Task: estimate the HSE06+D3(BJ)//r²SCAN+rVV10 result for Zn_4 on clean rutile TiO<sub>2</sub>(110) (lowest-energy geometry found, no chemical reaction with the support) (remark: the same calculation in r2SCAN+rVV10 missed its lab check; the program warned about an electronic state; depends on the slab's thickness; the flat form isn't level).
Answer: energy per atom to break the cluster up completely into isolated adatoms on the surface 0.50 eV, average binding energy per atom of the supported cluster, free-atom reference (positive = bound) 0.82 eV and energy to split into supported clusters of 2 and 2 atoms 1.13 eV

Task: estimate the PBEsol result for a 2-atom manganese nucleus on the clean RuAl(110) surface (lowest-energy geometry found, no chemical reaction with the support) (remark: the same calculation in r2SCAN+rVV10 missed its lab check).
Answer: energy per atom to break the cluster up completely into isolated adatoms on the surface 0.06 eV, ΔE for detaching one adatom to infinite separation on the surface 0.12 eV and average binding energy per atom of the supported cluster, free-atom reference (positive = bound) 3.95 eV

Task: estimate the HSE06+D3(BJ)//r²SCAN+rVV10 result for a 6-atom Pd cluster on monolayer MoSe2 (lowest form found, unreacted with the surface) (remark: the same calculation in r2SCAN+rVV10 missed its lab check).
Answer: energy per atom to break the cluster up completely into isolated adatoms on the surface 0.23 eV, average binding energy per atom of the supported cluster, free-atom reference (positive = bound) 2.44 eV and energy to split into supported clusters of 4 and 2 atoms 0.72 eV

Q: What does rev-vdW-DF2 give for Fe_2 on α-cristobalite SiO<sub>2</sub>(101) with 4.9 F/nm² (lowest-energy geometry found, no chemical reaction with the support) (remark: the same calculation in r2SCAN+rVV10 missed its lab check; rests on an intact structure that is metastable against reacting with the surface; the flat form isn't level)?
A: The energy per atom to break the cluster up completely into isolated adatoms on the surface is 1.31 eV, the ΔE for detaching one adatom to infinite separation on the surface is 2.62 eV, the ΔE per atom relative to bulk metal is 3.56 eV and the average binding energy per atom of the supported cluster, free-atom reference (positive = bound) is 1.47 eV.

Q: What does RPBE give for a 2-atom aluminum nucleus on the clean TaC(100) surface (lowest-energy geometry found, no chemical reaction with the support) (remark: the same calculation in r2SCAN+rVV10 missed its lab check)?
A: The energy per atom to break the cluster up completely into isolated adatoms on the surface is 0.27 eV, the ΔE for detaching one adatom to infinite separation on the surface is 0.54 eV, the ΔE per atom relative to bulk metal is 0.24 eV and the average binding energy per atom of the supported cluster, free-atom reference (positive = bound) is 2.92 eV.

Q: What does PBEsol give for a 5-atom Zn cluster on CH<sub>3</sub>-terminated Si(111), with one CH<sub>3</sub> per top-layer Si atom (lowest-energy geometry found, no chemical reaction with the support) (remark: the same calculation in r2SCAN+rVV10 missed its lab check)?
A: The energy per atom to break the cluster up completely into isolated adatoms on the surface is 0.36 eV, the ΔE for detaching one adatom to infinite separation on the surface is 0.33 eV, the ΔE per atom relative to bulk metal is 1.18 eV, the average binding energy per atom of the supported cluster, free-atom reference (positive = bound) is 0.40 eV and the energy to split into supported clusters of 3 and 2 atoms is 1.07 eV.

Task: estimate the r²SCAN+rVV10 result for a 4-atom copper nucleus on the clean GaAs(110) surface (lowest-energy geometry found, no chemical reaction with the support) (remark: this method missed its lab check; an atom lies within the surface; the intact adatom is only metastable; rests on an intact structure that is metastable against reacting with the surface).
Answer: energy per atom to break the cluster up completely into isolated adatoms on the surface 0.68 eV

Q: What does PBEsol give for 2-atom Ni cluster on clean Ge(100), p(2×2) asymmetric-dimer reconstruction (lowest-energy isomer located, incl. any surface reaction) (remark: the same calculation in r2SCAN+rVV10 missed its lab check; an atom lies within the surface; the lowest form lies wholly beneath the top layer; it reacts with the surface, and a lower structure may well be missing)?
A: The energy per atom to break the cluster up completely into isolated adatoms on the surface is -0.35 eV.

Q: What does r²SCAN+rVV10 give for a 2-atom Sn cluster on Ru(0001) covered by a full monolayer of H in fcc hollow sites (lowest-energy geometry found, no chemical reaction with the support) (remark: this method missed its lab check; includes the adatoms' reaction with the surface's H)?
A: The energy per atom to break the cluster up completely into isolated adatoms on the surface is 0.05 eV and the ΔE for detaching one adatom to infinite separation on the surface is 0.09 eV.

Task: estimate the PBEsol result for Mn6 adsorbed on single-layer 1T-HfS<sub>2</sub> (lowest-energy geometry found, no chemical reaction with the support) (remark: the same calculation in r2SCAN+rVV10 missed its lab check).
Answer: energy per atom to break the cluster up completely into isolated adatoms on the surface -0.29 eV, ΔE for detaching one adatom to infinite separation on the surface -0.09 eV, average binding energy per atom of the supported cluster, free-atom reference (positive = bound) 3.12 eV, energy to split into supported clusters of 4 and 2 atoms 0.66 eV and energy to split into supported clusters of 3 and 3 atoms -0.10 eV

Task: estimate the RPBE result for 6-atom Nb cluster on the unpassivated (001) surface of β-Mo<sub>2</sub>N-type tetragonal W<sub>2</sub>N (lowest-energy geometry found, no chemical reaction with the support) (remark: the same calculation in r2SCAN+rVV10 missed its lab check; a larger cell may hold a lower, longer shape; rests on an intact structure that is metastable against reacting with the surface; the surface is metastable, as it has a lower form).
Answer: energy per atom to break the cluster up completely into isolated adatoms on the surface 0.74 eV, ΔE for detaching one adatom to infinite separation on the surface 0.95 eV, ΔE per atom relative to bulk metal 0.60 eV, average binding energy per atom of the supported cluster, free-atom reference (positive = bound) 5.78 eV, energy to split into supported clusters of 4 and 2 atoms 1.05 eV and energy to split into supported clusters of 3 and 3 atoms 1.88 eV

Q: What does r²SCAN+rVV10 give for a supported Sb_3 cluster on hydroxylated α-Al<sub>2</sub>O<sub>3</sub>(0001) at a bridging-OH density of 15.3 nm⁻² (lowest-energy geometry found, no chemical reaction with the support) (remark: this method missed its lab check; the flat form isn't level)?
A: The energy per atom to break the cluster up completely into isolated adatoms on the surface is 1.60 eV, the ΔE for detaching one adatom to infinite separation on the surface is 2.30 eV and the average binding energy per atom of the supported cluster, free-atom reference (positive = bound) is 2.06 eV.

Task: estimate the rev-vdW-DF2 result for a 2-atom Ir cluster on hydroxylated monoclinic HfO2(-111), with 2.3 terminal OH and 2.3 bridging OH per nm² (lowest form found, including any reaction with the surface) (remark: the same calculation in r2SCAN+rVV10 missed its lab check; it reacts with the surface, and a lower structure may well be missing).
Answer: energy per atom to break the cluster up completely into isolated adatoms on the surface 0.39 eV

Task: estimate the RPBE result for Sb_2 on Mo(110)-(2×1)-O (0.5 ML, threefold hollow sites) (lowest-energy isomer located, incl. any surface reaction) (remark: the same calculation in r2SCAN+rVV10 missed its lab check; it reacts with the surface, and a lower structure may well be missing).
Answer: energy per atom to break the cluster up completely into isolated adatoms on the surface 0.29 eV and average binding energy per atom of the supported cluster, free-atom reference (positive = bound) 2.83 eV

Q: What does HSE06+D3(BJ)//r²SCAN+rVV10 give for Ti2 adsorbed on single-layer 1T-PtSe<sub>2</sub> (lowest-energy isomer located, incl. any surface reaction) (remark: the same calculation in r2SCAN+rVV10 missed its lab check; an atom lies within the surface; it reacts with the surface, and a lower structure may well be missing)?
A: The energy per atom to break the cluster up completely into isolated adatoms on the surface is 0.06 eV and the average binding energy per atom of the supported cluster, free-atom reference (positive = bound) is 5.55 eV.

Task: estimate the RPBE result for Cu_2 adsorbed on bare NiSi(010) in the Pnma setting with b as the shortest cell edge (lowest-energy isomer located, incl. any surface reaction) (remark: the same calculation in r2SCAN+rVV10 missed its lab check; may include a change of the surface itself; it reacts with the surface, and a lower structure may well be missing; the thin slab distorts; the surface is metastable, as it has a lower form).
Answer: energy per atom to break the cluster up completely into isolated adatoms on the surface -0.12 eV

Task: estimate the RPBE result for a 2-atom Mg cluster on θ-TaN(0001), with a full layer of NH in the places of the next N (lowest form found, unreacted with the surface) (remark: the same calculation in r2SCAN+rVV10 missed its lab check; an idealized termination).
Answer: energy per atom to break the cluster up completely into isolated adatoms on the surface -0.05 eV, ΔE for detaching one adatom to infinite separation on the surface -0.11 eV, ΔE per atom relative to bulk metal 0.34 eV and average binding energy per atom of the supported cluster, free-atom reference (positive = bound) 0.99 eV

Task: estimate the PBEsol result for 4-atom Fe nucleus on a Rh(111) substrate (lowest-energy geometry found, no chemical reaction with the support) (remark: the same calculation in r2SCAN+rVV10 missed its lab check).
Answer: energy per atom to break the cluster up completely into isolated adatoms on the surface 0.26 eV, ΔE for detaching one adatom to infinite separation on the surface 0.41 eV, ΔE per atom relative to bulk metal 0.70 eV, average binding energy per atom of the supported cluster, free-atom reference (positive = bound) 4.95 eV and energy to split into supported clusters of 2 and 2 atoms 0.77 eV

Q: What does PBEsol give for a 2-atom magnesium nucleus on the clean RuO<sub>2</sub>(110) surface (lowest-energy geometry found, no chemical reaction with the support) (remark: the same calculation in r2SCAN+rVV10 missed its lab check; the slab's magnetism may be an artefact)?
A: The energy per atom to break the cluster up completely into isolated adatoms on the surface is 0.13 eV, the ΔE for detaching one adatom to infinite separation on the surface is 0.26 eV, the ΔE per atom relative to bulk metal is -1.43 eV and the average binding energy per atom of the supported cluster, free-atom reference (positive = bound) is 3.14 eV.

Task: estimate the r²SCAN+rVV10 result for a 6-atom magnesium nucleus on the clean ZrN(100) surface (lowest-energy geometry found, no chemical reaction with the support) (remark: this method missed its lab check; a larger cell may hold a lower, longer shape).
Answer: energy per atom to break the cluster up completely into isolated adatoms on the surface 0.55 eV, ΔE per atom relative to bulk metal -0.02 eV, average binding energy per atom of the supported cluster, free-atom reference (positive = bound) 1.83 eV, energy to split into supported clusters of 4 and 2 atoms 1.06 eV and energy to split into supported clusters of 3 and 3 atoms 1.46 eV

Q: What does PBEsol give for a 4-atom Sb cluster on monolayer MoTe2 (lowest form found, unreacted with the surface) (remark: the same calculation in r2SCAN+rVV10 missed its lab check)?
A: The energy per atom to break the cluster up completely into isolated adatoms on the surface is 2.09 eV, the ΔE for detaching one adatom to infinite separation on the surface is 3.46 eV, the average binding energy per atom of the supported cluster, free-atom reference (positive = bound) is 2.70 eV and the energy to split into supported clusters of 2 and 2 atoms is 3.26 eV.

Task: estimate the PBEsol result for a 5-atom Ta cluster on Pt(111) (lowest form found, unreacted with the surface) (remark: the same calculation in r2SCAN+rVV10 missed its lab check; rests on an intact structure that is metastable against reacting with the surface).
Answer: energy per atom to break the cluster up completely into isolated adatoms on the surface -0.35 eV, ΔE for detaching one adatom to infinite separation on the surface -0.23 eV, ΔE per atom relative to bulk metal 0.56 eV, average binding energy per atom of the supported cluster, free-atom reference (positive = bound) 8.37 eV and energy to split into supported clusters of 3 and 2 atoms 0.46 eV

Q: What does r²SCAN+rVV10 give for Rh3 cluster adsorbed on the clean (001) surface of monoclinic WO<sub>3</sub> (lowest-energy geometry found, no chemical reaction with the support) (remark: this method missed its lab check; the flat form isn't level)?
A: The energy per atom to break the cluster up completely into isolated adatoms on the surface is -0.03 eV, the ΔE per atom relative to bulk metal is 2.33 eV and the average binding energy per atom of the supported cluster, free-atom reference (positive = bound) is 3.46 eV.

Q: What does RPBE give for a 6-atom Zn cluster on Ir(111) (lowest form found, unreacted with the surface) (remark: the same calculation in r2SCAN+rVV10 missed its lab check)?
A: The energy per atom to break the cluster up completely into isolated adatoms on the surface is 0.11 eV, the ΔE for detaching one adatom to infinite separation on the surface is 0.25 eV, the ΔE per atom relative to bulk metal is -0.54 eV, the average binding energy per atom of the supported cluster, free-atom reference (positive = bound) is 1.28 eV and the energy to split into supported clusters of 3 and 3 atoms is 0.26 eV.

Task: estimate the HSE06+D3(BJ)//r²SCAN+rVV10 result for a 2-atom W cluster on bare Si0.5Ge0.5(100), with buckled dimers (p(2×2)) (lowest form found, including any reaction with the surface) (remark: the same calculation in r2SCAN+rVV10 missed its lab check; may include a change of the surface itself; it reacts with the surface, and a lower structure may well be missing).
Answer: energy per atom to break the cluster up completely into isolated adatoms on the surface 0.55 eV

Task: estimate the HSE06+D3(BJ)//r²SCAN+rVV10 result for Mg2 supported on 4H-SiC(0001) with one H bonded to every surface Si atom (lowest-energy geometry found, no chemical reaction with the support) (remark: the same calculation in r2SCAN+rVV10 missed its lab check).
Answer: energy per atom to break the cluster up completely into isolated adatoms on the surface 0.11 eV, ΔE for detaching one adatom to infinite separation on the surface 0.21 eV and average binding energy per atom of the supported cluster, free-atom reference (positive = bound) 0.37 eV

Task: estimate the rev-vdW-DF2 result for a supported cluster of 4 rhenium atoms on bare β-Si<sub>3</sub>N<sub>4</sub>(0001) (lowest-energy geometry found, no chemical reaction with the support) (remark: the same calculation in r2SCAN+rVV10 missed its lab check; the surface is metastable, as it has a lower form).
Answer: energy per atom to break the cluster up completely into isolated adatoms on the surface 0.85 eV, ΔE for detaching one adatom to infinite separation on the surface 0.38 eV, ΔE per atom relative to bulk metal 1.55 eV and average binding energy per atom of the supported cluster, free-atom reference (positive = bound) 6.54 eV

Task: estimate the r²SCAN+rVV10 result for a 3-atom Mn cluster on bare GaN(10-10) (lowest form found, unreacted with the surface) (remark: this method missed its lab check; the intact adatom is only metastable).
Answer: energy per atom to break the cluster up completely into isolated adatoms on the surface 0.09 eV and ΔE for detaching one adatom to infinite separation on the surface 0.12 eV

Task: estimate the HSE06+D3(BJ)//r²SCAN+rVV10 result for a 6-atom manganese nucleus on the clean InP(110) surface (lowest-energy geometry found, no chemical reaction with the support) (remark: the same calculation in r2SCAN+rVV10 missed its lab check; the intact adatom is only metastable; a larger cell may hold a lower, longer shape; rests on an intact structure that is metastable against reacting with the surface; the program warned about an electronic state; the flat form isn't level).
Answer: energy per atom to break the cluster up completely into isolated adatoms on the surface 0.18 eV

Q: What does r²SCAN+rVV10 give for Pd5 cluster on freestanding monolayer MoS<sub>2</sub> with one in 16 top S atoms missing (lowest-energy geometry found, no chemical reaction with the support) (remark: this method missed its lab check; each separated part has a vacancy of its own)?
A: The energy per atom to break the cluster up completely into isolated adatoms on the surface is -1.25 eV, the ΔE for detaching one adatom to infinite separation on the surface is -1.44 eV and the energy to split into supported clusters of 3 and 2 atoms is -0.95 eV.

Task: estimate the PBEsol result for 5-atom Pd nucleus on a Ti(0001) substrate (lowest-energy geometry found, no chemical reaction with the support) (remark: the same calculation in r2SCAN+rVV10 missed its lab check; a larger cell may hold a lower, longer shape; the program warned about an electronic state; the slab's magnetism may be an artefact).
Answer: energy per atom to break the cluster up completely into isolated adatoms on the surface 0.05 eV, ΔE for detaching one adatom to infinite separation on the surface 0.13 eV, ΔE per atom relative to bulk metal -1.04 eV, average binding energy per atom of the supported cluster, free-atom reference (positive = bound) 5.49 eV and energy to split into supported clusters of 3 and 2 atoms 0.17 eV

Task: estimate the r²SCAN+rVV10 result for Sn 3-mer on monolayer hexagonal BN (lowest-energy geometry found, no chemical reaction with the support) (remark: this method missed its lab check).
Answer: energy per atom to break the cluster up completely into isolated adatoms on the surface 1.49 eV, ΔE for detaching one adatom to infinite separation on the surface 2.62 eV and average binding energy per atom of the supported cluster, free-atom reference (positive = bound) 2.04 eV